- SrNiO2 (space group Cmcm): PBEsol+DMFT computed E_gap 3.51 eV
- Ga2AlBP3Sb (space group P3m1), +1.5% biaxial strain in the (0001) plane: HSE06 computed E_gap 0.00 eV